{"formula": "scandium titanium manganese silicide Sc2TiMnSi2", "sg": "#115", "case": "(0 0 1) slab, 14.1 Å slab", "xc": "LDA", "magnetic moment [μ_B/atom]": 0.2}
{"formula": "Ba2PtAs2", "sg": "C2/m", "case": "(010) surface, 8.5 Å film", "xc": "GGA-PBEsol", "average DOS within approximately ±0.2 eV of the Fermi level [states/eV per atom]": 0.557}
{"formula": "θ-Al2Cu", "sg": "I4/mcm", "case": "Mn substituting for Cu, 12.5% Mn", "xc": "v2-sregTM", "average DOS within approximately ±0.4 eV of the Fermi level [states/eV per atom]": 0.396, "degree of spin polarisation around EF [%]": -6.29, "net μ_spin per cell [μ_B]": 2.198, "highest spin magnetic moment among all atomic sites [μ_B]": 2.222}
{"formula": "full-Heusler SnCo2Mn", "case": "In substituting for Mn (InMn), 1 of 8 replaced", "xc": "BEEF-vdW", "remark": "doubtful: it includes the strain energy of another functional's geometry", "substitutional energy [eV]": 1.3}
{"formula": "potassium copper oxide K2CuO2", "case": "slab cut parallel to the (110) plane, ~11 Å thick, indexed on the ordered crystal's axes", "xc": "r²SCAN", "highest spin magnetic moment among all atomic sites [μ_B]": 0.437}
{"formula": "LiO3", "sg": "Imm2", "case": "(100) surface, 6.8 Å film", "xc": "HSE", "work function φ [eV]": 5.4}
{"formula": "ordered Al0.25Ga1.75GeO5", "sg": "#3", "xc": "GGA-PBEsol", "me* [m_e]": 0.30}
{"formula": "ordered Hf0.75Zr0.25Fe (1 1 0) surface", "sg": "#123", "case": "11.0 Å slab", "xc": "GGA-PBEsol", "E_surf [J/m2]": 2.5}
{"formula": "Al5NAs4", "sg": "#8", "case": "neutral F interstitial (F_i), 30 atoms per supercell", "xc": "r²SCAN", "remark": "doubtful: a reported test of magnetic order or of stability may not show what is said of it", "max. displacement of host atoms [angstrom]": 0.848}
{"formula": "Sb2SeTe2", "case": "neutral Te antisite on the Sb site (TeSb) (next to 2 Se and 4 Te) in a sheet, 20 atoms per supercell", "xc": "LDA", "remark": "doubtful", "calculated widest band gap in the vicinity of the Fermi level [eV]": 0.247}
{"formula": "ordered Mg0.25Zn0.75Se0.25Te0.75", "sg": "#25", "case": "neutral Te-site vacancy (VTe) (next to 4 Zn), 32-atom cell, chemical potentials of the pure elements", "xc": "r2SCAN+SOC", "remark": "doubtful: it includes the strain energy of another functional's geometry", "formation enthalpy [eV]": 3.5}
{"formula": "Hf2ScPt2Ag3 intermetallic", "sg": "#38", "xc": "GGA-PBEsol", "incompressibility [GPa]": 132}
{"formula": "AsS2", "sg": "#4", "xc": "PBEsol+D3(BJ)", "remark": "doubtful: it includes the strain energy of another functional's geometry", "ΔHf [eV/atom]": -0.2}
{"formula": "AuCu3-type GaPu3 (1 1 1) surface", "case": "5.1 Å slab", "xc": "LDA", "remark": "not the ground state; doubtful: differences from other cells or methods may come from unequal k-meshes, smearings or other settings", "highest spin magnetic moment among all atomic sites [μ_B]": 4.977}
{"formula": "Ba2GeO2S2 (0 1 0) surface", "sg": "#11", "case": "9.2 Å slab", "xc": "N12", "electron affinity χ [eV]": 2.2}
{"formula": "CaCu2Zn9 intermetallic", "sg": "#191", "case": "neutral Cu-site vacancy (VCu), 36 atoms per supercell", "xc": "HSE12s", "average DOS within approximately ±0.4 eV of the Fermi level [states/eV per atom]": 0.242}